First-principles data

SnGe2Sb6Se6Te6, sheet / CHGNet 0.3.0 (machine-learned potential) (remark: doubtful: the cell and its end members may not have kept one structure) / E_mix (reference: GeSb2Se2Te2 and SnSb2Se2Te2 sheets of the same type): -7.273 meV atom⁻¹